Sb(0001) on ThO2(111) (fluorite structure) was studied in r²SCAN+rVV10 (remark: this method failed a lab check: a work of adhesion's change between two substrates), where its contact angle equals 92 degrees. Ni$_{9}$PdV$_{2}$ (space group P4/mmm) was studied in r²SCAN + SOC, where its magnetic anisotropy constant equals 0.13 MJ/m³ and its magnetic anisotropy energy equals 0.11 meV per magnetic atom. Within r²SCAN, Ca2Ir2Al3 (space group C2/m) is found to have a field gradient Vzz (Ir) of -26.8 ×10²¹ V/m² and a field gradient's asymmetry (Ir) of 0.35. Within r²SCAN, AcHfIrO$_{6}$ (space group P312) is found to have a field gradient Vzz (Ir) of 21.7 ×10²¹ V/m², a field gradient's asymmetry (Ir) of 0.08, a quadrupole coupling size (Ir) of 429 MHz and a highest NQR line (Ir) of 215 MHz. When BiMnNa (P4/nmm) is measured, the Néel temperature is 375 K (PbFCl type). BiMnNa (space group P4/nmm) was studied in r²SCAN, where its Neel temperature equals 260 K, its mean field temperature equals 769 K, its magnon bandwidth equals 88 meV and its fastest magnon speed equals 25 km/s. LiPd(10$\bar{1}$0) [P$\bar{6}$m2] deposited on TiAlN$_{2}$(001) [P4/mmm] [rock salt (100)] was studied in r²SCAN+rVV10 (remark: the work of separation and contact potential missed their lab checks), where its work of separation equals 2.09 J/m² and its contact potential equals 1.52 eV. Within r²SCAN+rVV10, CoIrTe4 (space group P2/m) is found to have a field gradient Vzz (Ir) of 4.27 ×10²¹ V/m² and a field gradient's asymmetry (Ir) of 0.08. The Mössbauer signal from 193Ir nuclei in Ir$_{2}$Si$_{2}$Zr (space group I4/mmm) was studied in r²SCAN, where its quadrupole splitting (Ir) equals 0.90 mm/s, its field gradient Vzz (Ir) equals 5.80 ×10²¹ V/m² and its field gradient's asymmetry (Ir) equals 0.00. The point defect $\mathrm{Ag_{Ta}}$ in a-TaO (atomic ratio Ta:O = 28.6:71.4) (averaged over sites) was studied in HSE (remark: this method missed its lab check; a learned potential made the glass), where its vertical level above valence band (charge -3 to -4) equals 3.87 eV, its vertical level below conduction band (charge -3 to -4) equals 1.01 eV, its vertical level above valence band (charge -4 to -3) equals 1.20 eV and its vertical level below conduction band (charge -4 to -3) equals 3.68 eV. Within r²SCAN, LaCo2In5 (space group Immm) is found to have a Curie Weiss temperature of -164 K, a fastest magnon speed of 79 km/s and a slowest magnon speed of 48 km/s. The point defect $\mathrm{F_{Se}}$ in ordered W$_{0.5}$Mo$_{0.5}$Se$_{2}$ (space group Cmm2) (4e site (0, 0.12, 0.33)) was studied in r²SCAN+rVV10 with HSE06 band edges, where its transition level below conduction band (0/-1) equals 0.20 eV. ordered Cu$_{3}$Ga$_{0.5}$Al$_{0.5}$ (space group Pmm2) was studied in r²SCAN, where its width of hyperbolic range equals 0.00 eV. Within r²SCAN, VRhIr (space group Cmcm) is found to have a field gradient Vzz (Ir) of 6.11 ×10²¹ V/m², a field gradient's asymmetry (Ir) of 0.98, a quadrupole coupling size (Ir) of 121 MHz and a highest NQR line (Ir) of 69.2 MHz. Within r²SCAN + SOC, Mg$_{3}$O$_{4}$V (space group Cmmm) is found to have a magnetic anisotropy constant of 0.0013 MJ/m³ and a magnetic anisotropy energy of 0.0006 meV per magnetic atom. Within r²SCAN + SOC, Mn$_{2}$Sc$_{3}$Si$_{3}$ (space group Cmcm) is found to have an orbital moments (spins along a, Mn) of 0.013 μB and an orbital moments (spins along c, Mn) of 0.013 μB. MnO$_{4}$Ti (space group I$\bar{4}$m2) was studied in r²SCAN + SOC, where its orbital moments (spins along c, Mn) equals -0.016 μB and its orbital moments (spins along a, Mn) equals -0.015 μB. The Mössbauer signal from 193Ir nuclei in Cr$_{3}$IrRh$_{4}$ (space group I4/mmm) was studied in r²SCAN, where its quadrupole splitting (Ir) equals -1.03 mm/s, its field gradient Vzz (Ir) equals -6.66 ×10²¹ V/m² and its field gradient's asymmetry (Ir) equals 0.00. Within HSE06 + SOC, mobile holes (h⁺) in BBa$_{2}$N$_{3}$Sr (space group P4/mmm) is found to have a Seebeck coefficient at 300 K (doping 1e+18 per cm³) of 616 μV/K, a Seebeck coefficient at 300 K (doping 1e+19 per cm³) of 419 μV/K, a Seebeck coefficient at 300 K (doping 1e+20 per cm³) of 233 μV/K and a Seebeck coefficient at 300 K (doping 1e+21 per cm³) of 104 μV/K. Within r²SCAN, K2AmO3 (space group C2/m) is found to have a magnetic moment of 0.83 μB/atom. Within r²SCAN, MgO$_{24}$Pt$_{3}$S$_{6}$ (space group R3) (temperature: 300 K) is found to have a lattice thermal conductivity (a) of 1.3 W/(m K), a lattice thermal conductivity (b) of 1.3 W/(m K) and a lattice thermal conductivity (c) of 1.1 W/(m K). Bi$_{2}$PSr$_{6}$ (space group P2$_{1}$/c) was studied in r²SCAN+rVV10, where its energy above hull equals 79 meV/atom, its cohesive energy equals 3.21 eV/atom, its density equals 4.46 g/cm³ and its formation energy with spin-orbit coupling equals -0.943 eV/atom. CrLuOS$_{2}$ (space group C2/m) was studied in r²SCAN + SOC, where its magnetic anisotropy constant equals 0.027 MJ/m³ and its magnetic anisotropy energy equals 0.013 meV per magnetic atom. Within r²SCAN, AuNb$_{2}$Pd (space group P4/mmm) is found to have a field gradient Vzz (Au) of -11.0 ×10²¹ V/m², a field gradient's asymmetry (Au) of 0.00, a quadrupole coupling size (Au) of 146 MHz and a highest NQR line (Au) of 72.8 MHz. Within r²SCAN, Al$_{4}$Pt$_{2}$Ru (space group R$\bar{3}$m) is found to have a field gradient Vzz (Pt) of -5.73 ×10²¹ V/m² and a field gradient's asymmetry (Pt) of 0.00. AuLa (space group Cmcm) was studied in r²SCAN, where its quadrupole coupling size (Au) equals 242 MHz and its highest NQR line (Au) equals 125 MHz. Within HSE, mobile holes (h⁺) in magnetoplumbite-type Ga$_{12}$O$_{19}$Sr is found to have a Seebeck coefficient at 600 K (doping 1e+18 per cm³) of 745 μV/K, a Seebeck coefficient at 600 K (doping 1e+19 per cm³) of 547 μV/K, a Seebeck coefficient at 600 K (doping 1e+20 per cm³) of 351 μV/K and a Seebeck coefficient at 600 K (doping 1e+21 per cm³) of 162 μV/K. Within r²SCAN, H$_{6}$Na$_{2}$Pt (space group Fm$\bar{3}$m) is found to have a hole polaron mass of 3.9 m_e. Within r²SCAN + SOC, B$_{2}$MnZr$_{2}$ (space group P4/mbm) is found to have a magnetic anisotropy constant of 0.55 MJ/m³ and a magnetic anisotropy energy of 0.23 meV per magnetic atom. SSb$_{2}$Sn$_{2}$Te$_{4}$ (space group P$\bar{3}$m1) was studied in r²SCAN + SOC (remark: The undoped crystal's own electrons and holes change the coefficient by 10 μV/K or more up to 10¹⁸ per cm³ at 300 K, up to 10¹⁹ at 600 K and up to 10²⁰ at 900 K, and the second set's often at heavier doping and lower temperature too. Those values hang on the gap, and on giving electrons and holes the same relaxation time. r2SCAN usually makes a gap too narrow. HSE06 gives these bands a gap of 0.11 eV), where its undoped Seebeck coefficient (300 K) equals 5 μV/K. Cs4AuI7 (space group C2/m) was studied in r²SCAN+rVV10, where its field gradient Vzz (Au) equals -27.7 ×10²¹ V/m², its field gradient's asymmetry (Au) equals 0.16, its quadrupole coupling size (Au) equals 367 MHz and its highest NQR line (Au) equals 184 MHz. LaFeC (space group C2/m) was studied in r²SCAN + SOC, where its orbital moments (spins along [102], La) equals 0.000 μB, its orbital moments (spins along [102], Fe) equals 0.044 μB, its orbital moments (spins along [102], C) equals 0.001 μB, its orbital moments (spins along [−0.13 0 1], La) equals -0.004 μB, its orbital moments (spins along [−0.13 0 1], Fe) equals 0.054 μB and its orbital moments (spins along [−0.13 0 1], C) equals -0.002 μB. Within r²SCAN+U, Na2FeO3 (space group C2/m) is found to have a nearest neighbours (Fe–O) of 1.84 Å and a nearest neighbours (Na–O) of 2.21 Å.